LDA run on Ba3GeS4 [P4/mmm], on the lattice of Ba3SnS4 finished: hole mass (harmonic mean over directions) = 0.413 m_e
LDA run on C18H12IN3O3 [P-1] finished: hole mass (harmonic mean over directions) = 4.388 m_e